Computed values

beta-PbO [Pbcm]
functional: the single-layer tool (HSE06, on r2SCAN+rVV10's structure)
free-standing single-layer band gap calculated with the HSE06 hybrid functional: 3.74 eV